Computed values

| compound | case | method | remark | log10(rate on oxidised W / rate on SiO₂) at 150 °C | log10(rate on oxidised W / rate on SiO₂) at 250 °C | log10(rate on oxidised W / rate on SiO₂) at 350 °C |
|---|---|---|---|---|---|---|
| amorphous WO₃ slab model of tungsten native oxide with 4.1 OH/nm² relative to an amorphous SiO₂ slab with 4.1 OH/nm² | initial uptake of bis(cyclopentadienyl)ruthenium with no inhibitor, precursor at 10 Pa | transition-state theory on HSE06-D3(BJ)//r2SCAN+rVV10 (no better than guessing on published processes) | r2SCAN+rVV10 missed its lab check on sticking probabilities; first steps on ideal surfaces, not a film's selectivity; one patch of a glass that a learned potential made; the slab has a lower form; this approach missed its lab check on selectivity; uptake on oxidised W is rough | 9.9 | 7.9 | 6.4 |